Computed values

Task: estimate the PBEsol result for ZrNiGe (space group P4/nmm).
Answer: mean atomic volume 15.5 Å^3/atom